formula; symmetry; system; theory; remark; mask's difference in best focus between two pitches [nm]; thickness for an optical density of 3 at 193 nm [nm]; contrast of the mask's dense lines [%]; film's refractive index n at 193 nm; film's extinction coefficient k at 193 nm
Ca3 Ni4 Si4; I-43m, No. 217; gap: HSE06; an index that was given by hand; with an index that was given by hand; 8.8; 54; 93.9; 1.46; 2.01
Al4 Co5 Ge1; P4/mmm, No. 123; gap: HSE06; an index that was given by hand; with an index that was given by hand; 10.7; 48; 92.5; 1.31; 2.29